1. Ac2MgZrO6 [P21/c]: r2SCAN shifted to the HSE06 gap refractive index at 589 nm (at 23° from c) 2.04, refractive index at 589 nm (along b) 2.04, refractive index at 589 nm (at 12° from a) 2.06